Q: What does rev-vdW-DF2 give for Ru(C2H5)(CO)2 adsorbed on the Ru (10-15) facet (remark: this method missed its lab check)?
A: The formation energy taking Ru(s), CH4(g), H2O(g) and H2(g) as the reference states is 2.45 eV.

Q: What does optB88-vdW//rev-vdW-DF2 give for the cyclic adsorbate cyclo[CH(O)CHCHCHCH] on a Mo(111) slab (remark: the same calculation in rev-vdW-DF2 missed its lab check)?
A: The formation energy E_f with respect to gaseous H2O, CH4 and H2 is 3.67 eV.